Computed values

In3Ga3As4Sb2 in Pmm2, P substituting for Sb (next to 4 In), 1 in 4 by HSE06 -> ΔE_sub -0.48 eV
RuPt5(110) in #123, thickness t = 5.8 Å by r²SCAN (remark: doubtful) -> density of states N(E) averaged over approximately E_F ± 0.2 eV 1.331 states/eV per atom
Pt3Ag in #166 by PBEsol -> density of states N(E) averaged over approximately E_F ± 0.4 eV 0.827 states/eV per atom
RbKMg2H6 in #123 by HSE06 -> calculated largest eigenvalue gap in the neighborhood of the Fermi level 3.390 eV, calculated E_gap (HOMO-LUMO) 3.390 eV
Cd2ZnS3 in Cm, P substituting for S (site 5 of 6), 1 in 18 by r2SCAN+D3(BJ) -> net spin magnetic moment per cell 1 μB, largest on-site spin moment 0.286 μB
KRb3Cl8F4 in #139 by PBEsol -> average volume per atom 25.9 Å³ per atom
Nb3W3Mo2 in #71, neutral nitrogen at an interstitial site, pure-element reservoirs, 32-atom supercell by r2SCAN+D3(BJ)-ATM -> E_f -0.49 eV
CoPtF6 in R-3, (10-10) surface, 4.3 Å film by HSE06 (remark: doubtful) -> work function Φ 8.05 eV
LaTlI in #164, 2D slab, 1 ML by GW (G0W0 from PBEsol) -> calculated E_g (direct) 1.899 eV
BaEuH2Cl2 in #74 by LDA+U -> calculated band gap E_g 1.73 eV
YPd2ZnGa2(10-10) in #164, thickness t = 11.0 Å by optPBE-vdW (remark: doubtful: it includes the strain energy of another functional's geometry) -> surface formation energy 1.43 J m⁻²
Hf6ZrCN6 in #160, neutral nitrogen monovacancy (site 3 of 6), pure-element reservoirs, 56-atom supercell by rev-vdW-DF2 (remark: doubtful: it includes the strain energy of another functional's geometry) -> E_f 3.93 eV